formula	system	functional	remark	energy of the molecule beside the bond before it reacts (relative to the free gas and the empty glass) [eV]
hydrogenated amorphous silicon carbide (SiC:H) with 42% H (modelled as Si40C44H60)	reaction Si-C + H2S → Si-SH + H-C of one molecule with one Si-C bond, at one 1.88 Å bond picked as typical, with the attacked Si bonded to 4 C, and the leaving C to 2 H and 2 Si at angles of 107°, 108° and 111° to the bond	r2SCAN+rVV10	not checked against measurements; the glass is a bond-switching model	-0.23
amorphous La2Si2O7	reaction Si-O + NH3 → Si-NH2 + H-O of one molecule with one Si-O bond, at one 1.61 Å bond picked as typical, with the attacked Si bonded to 4 O, and the leaving O to 1 Si and 2 La at angles of 95° and 139° to the bond	PBE0-D3(BJ) on r2SCAN+rVV10 geometries	not checked against measurements; a learned potential made the glass; other bonds change too; the search is unsure in glasses with a metal	0.02
amorphous GeS2	reaction Ge-S + NH3 → Ge-NH2 + H-S of one molecule with one Ge-S bond, at one 2.21 Å bond picked as typical, with the attacked Ge bonded to 4 S, and the leaving S to 2 Ge at an angle of 99° to the bond	rev-vdW-DF2 on r2SCAN+rVV10 geometries	not checked against measurements; a learned potential made the glass	-0.63
porous organosilicate glass (SiCOH) with two methyl groups to three Si (modelled as Si27C18O45H54)	reaction Si-O + H2S → Si-SH + H-O of one molecule with one Si-O bond, at one 1.61 Å bond picked as typical, with the attacked Si bonded to 4 O, and the leaving O to 2 Si at an angle of 149° to the bond	r2SCAN on r2SCAN+rVV10 geometries	not checked against measurements; the glass is a bond-switching model	-0.20